First-principles data

Crystal & Space group & Functional & Remark & E$_{mix}$ (ref. Sc$_2$InAl$_2$N$_5$ and Sc$_2$InGa$_2$N$_5$, both Cm) [meV atom⁻¹] \\
\hline
Sc2InAlGaN5 & Cm & r2SCAN+D3(BJ) & doubtful: it includes the strain energy of another functional's geometry & -1.671 \\